{"formula": "fluorite-type PtGa2", "sg": "Fm-3m", "case": "-3% biaxial strain in (110), no Poisson relaxation", "xc": "PBE", "remark": "doubtful", "energy difference ΔE with respect to the unstrained lattice [meV per atom]": 26.37}
{"formula": "zinc-blende GaP", "sg": "F-43m", "case": "-2% biaxial strain in the (111) plane", "xc": "GFN1-xTB (tight binding)", "energy difference ΔE with respect to the unstrained lattice [meV per atom]": 8.990, "average in-plane stress (σ_xx + σ_yy)/2 (tensile > 0) [GPa]": -3.308}